## Ba2HfTiO6 (No. 225)
r2SCAN, of the electrons alone, at long wavelengths results
refractive index n: 2.245
birefringence δ: 0.000

## KNaTiO3 (No. 107)
r2SCAN, of the electrons alone, at long wavelengths results
refractive index n: 1.893
birefringence δ: 0.295

## LiLu2O2N (No. 164)
r2SCAN, of the electrons alone, at long wavelengths results
refractive index n: 2.226
birefringence δ: 0.310

## KNa2B3O6 (P21/c)
r2SCAN, of the electrons alone, at long wavelengths results
refractive index n: 1.537
birefringence δ: 0.106

## LiDyTi2O6 (R3)
r2SCAN, of the electrons alone, at long wavelengths results
refractive index n: 2.285
birefringence δ: 0.117

## hexagonal BiPO4 (P3121)
r2SCAN, of the electrons alone, at long wavelengths results
refractive index n: 1.846
birefringence δ: 0.090

## ScTa3O6 (No. 182)
r2SCAN, of the electrons alone, at long wavelengths results
refractive index n: 2.930
birefringence δ: 0.938

## zircon-type LuVO4
r2SCAN, of the electrons alone, at long wavelengths results
refractive index n: 2.035
birefringence δ: 0.179

## RbNbMoO6 (No. 46)
r2SCAN, of the electrons alone, at long wavelengths results
refractive index n: 2.179
birefringence δ: 0.182

## FeAsS (No. 4)
r2SCAN, of the electrons alone results
refractive index n: 4.444
birefringence δ: 0.083

## CsIn(OH)4 (No. 5)
r2SCAN, of the electrons alone, at long wavelengths results
refractive index n: 1.678
birefringence δ: 0.023

## Sr2ZrO4 (No. 61)
r2SCAN, of the electrons alone, at long wavelengths results
refractive index n: 1.960
birefringence δ: 0.018

## Na2Sn2O3 (No. 155)
r2SCAN, of the electrons alone, at long wavelengths results
refractive index n: 2.257
birefringence δ: 0.216

## ScO(HCO2) (No. 25)
r2SCAN, of the electrons alone, at long wavelengths results
refractive index n: 1.830
birefringence δ: 0.507

## Zn2(TeO3)Cl2 (Pccn)
r2SCAN, of the electrons alone, at long wavelengths results
refractive index n: 1.840
birefringence δ: 0.030

## MgCdGeSe4 (I-4)
r2SCAN, of the electrons alone, at long wavelengths results
refractive index n: 2.468
birefringence δ: 0.069

## alpha-BiNbO4
r2SCAN, of the electrons alone, at long wavelengths results
refractive index n: 2.355
birefringence δ: 0.082

## NaLi2TaS4 (No. 121)
r2SCAN, of the electrons alone, at long wavelengths results
refractive index n: 1.979
birefringence δ: 0.057

## CsTlO2 (I4/mcm)
r2SCAN, of the electrons alone, at long wavelengths results
refractive index n: 1.935
birefringence δ: 0.328

## KAgBr2 (No. 166)
r2SCAN, of the electrons alone results
refractive index n: 1.842
birefringence δ: 0.090

## ZrV2O7 (Pa-3)
r2SCAN, of the electrons alone, at long wavelengths results
refractive index n: 1.965
birefringence δ: 0.000

## NaZn4AsTe3 (No. 186)
r2SCAN, of the electrons alone, at long wavelengths results
refractive index n: 2.904
birefringence δ: 0.025

## ScZn3P3 (R3m)
r2SCAN, of the electrons alone, at long wavelengths results
refractive index n: 3.754
birefringence δ: 0.007

## MgSnP2 (No. 122)
r2SCAN, of the electrons alone results
refractive index n: 2.852
birefringence δ: 0.102

## LaTa2O5N (P4/mmm)
r2SCAN, of the electrons alone, at long wavelengths results
refractive index n: 2.410
birefringence δ: 0.115

## α-Zn2V2O7
r2SCAN, of the electrons alone, at long wavelengths results
refractive index n: 2.037
birefringence δ: 0.058

## Na3Al3(BO3)4 (No. 220)
r2SCAN, of the electrons alone, at long wavelengths results
refractive index n: 1.453
birefringence δ: 0.000

## PbI2 (No. 164)
LDA, of the electrons alone results
refractive index n: 2.650
birefringence δ: 0.286
experimental value: refractive index 2.7

## Ca4Bi2O (No. 139)
r2SCAN, of the electrons alone, at long wavelengths results
refractive index n: 2.948
birefringence δ: 0.126

## β-NaFeO2-type LiInSe2
r2SCAN, of the electrons alone, at long wavelengths results
refractive index n: 2.296
birefringence δ: 0.046
experimental value: refractive index 2.4422 (single crystal, at 650 nm, greatest principal value, as-grown crystal, n_Z)

## ScHO (No. 166)
r2SCAN, of the electrons alone, at long wavelengths results
refractive index n: 2.320
birefringence δ: 0.104

## Tl2SeS2 (Imm2)
r2SCAN, of the electrons alone, at long wavelengths results
refractive index n: 2.904
birefringence δ: 0.149